First-principles data

Within r²SCAN, Cr at the coincidence interface of Mo(110) with Ta-terminated WC-type TaN(0001) (one solute atom per 1.05 nm², matched at 15:14 surface cells, rotated by 0.4°, TaN strained by 1.4% and -0.7%) (remark: not checked against measurements; an idealized interface, with no sites tried inside the TaN; the host has moments that may be an artifact) is found to have a free-surface segregation energy from a substitutional site in bulk Mo (negative if bound) (solute on the TaN fracture surface) of -0.43 eV.

Au segregated at the Σ5 (310)[001] symmetric tilt grain boundary in bcc Mo (one solute atom per 0.78 nm²) was studied in r²SCAN (remark: not checked against measurements), where its free-surface segregation energy from a substitutional site in bulk Mo (negative if bound) (solute at its most stable site on either fracture surface) equals -2.45 eV.